Simulation summary

Sn$_8$Se$_5$S$_3$ (P1); r2SCAN+rVV10; heat of formation: -0.50 eV/atom
Zn$_2$Au$_3$Ti (P4/mmm), (110) slab, d$_{slab}$ = 4.3 Å; r2SCAN+D3(BJ)-ATM; computed band-gap energy: 0.00 eV